Within harmonic transition-state theory on rev-vdW-DF2, the reaction CHCHCCH* → C2H2* + CHC* on Ir(100) (remark: this method missed its lab check on barriers) is found to have a log10 of the forward rate coefficient in s⁻¹ at 200 °C of 1.0, a log10 of the forward rate coefficient in s⁻¹ at 300 °C of 3.2, a log10 of the forward rate coefficient in s⁻¹ at 400 °C of 4.7 and a log10(k_rev/s⁻¹) at 300 °C, per site at unit coverages of -0.2.
Within RPBE, a Co_Al substitutional defect at the Σ7 (321)[-111] symmetric tilt GB in NiAl (CsCl type) (one impurity atom per 0.92 nm²) (remark: not checked against measurements) is found to have an impurity segregation energy at the most favourable site with respect to a substitutional lattice site in bulk NiAl (negative = exothermic) of -0.30 eV.
An H atom (neighbours Zn at 1.62 Å (which has 2 O), Zn at 1.69 Å (3 O); nearest O at 2.67 and 2.75 Å) at an O vacancy holding one H (charge 0; as H on metal; the missing O was bonded to 1 Ga and 2 Zn; nearest metals Zn at 1.2 Å, Ga at 1.7 Å, Zn at 2.5 Å, Zn at 3.3 Å and Ga at 3.4 Å) in gallium zinc oxide (amorphous, 1 Ga per 2 Zn) was studied in HSE06 on r²SCAN geometries (remark: not checked against measurements; a learned potential made the glass; it may ionize in a larger cell; this form is never the stable one in HSE06), where its ¹H isotropic hyperfine coupling constant equals 201 MHz, its principal ¹H hyperfine coupling constant of least magnitude equals 194 MHz, its ¹H hyperfine coupling tensor principal component (intermediate in magnitude) equals 195 MHz and its strongest principal hyperfine coupling to the hydrogen-1 nucleus equals 213 MHz.
A Fe_i center in WSi2 (space group I4/mmm) was studied in optB86b-vdW on r²SCAN geometries (remark: not checked against measurements; may not be converged with the cell's size), where its E_sol(Fe) vs. bulk Fe equals 2.97 eV.
Within HSE06 on r²SCAN geometries, an O atom (bonded to 2 In and 2 Zn at 1.97 to 2.22 Å) in indium zinc oxide (amorphous, 1 In per 2 Zn) (pristine, quenched model 4) (remark: such values missed their lab check; a learned potential made the glass) is found to have a ¹⁷O QCC (C_Q) of -1.26 MHz.
The reaction In* + NMe3(g) → In(NMe3)* at a top In atom (originally bonded to 6 F) on InF3(01-12) (1.17 nm² cell) was studied in r²SCAN+rVV10 (remark: not checked against measurements; a state may be metastable), where its ΔE_rxn for the ligand-uptake step equals -1.23 eV.
Within r²SCAN with half a core hole, an O atom (neighbours In at 2.17 Å (which has 5 O), In at 2.18 Å (6 O), In at 2.25 Å (6 O), In at 2.31 Å (7 O)) in a-In2O3 (no defects, quench #6, broadening = 1 eV, energy calibrated to expt. ZnO peak) (remark: not checked against measurements; a learned potential made the glass) is found to have an absolute height of the 1st of 3 peaks in the oxygen K-edge absorption spectrum of 1.26 Mb, an oxygen K-edge photoabsorption cross section at peak 2 of 3 of 0.98 Mb and an O K-edge XANES peak cross-section (peak 3 of 3) of 0.45 Mb.
carbon on the oxygen site with added hydrogen near the interface of a-HfO2 on a-InGaZnO4 (1.0 angstroms inside the InGaZnO4 (amorphous) from interface 2) was studied in TASK (remark: one site in one model; a metastable level in HSE06; the glass itself may hold the carrier; the same calculation in HSE06 missed its lab check), where its (+2/+1) charge transition level above the a-InGaZnO4 VBM equals 1.65 eV and its (0/-1) charge transition level above the a-InGaZnO4 VBM equals 1.52 eV.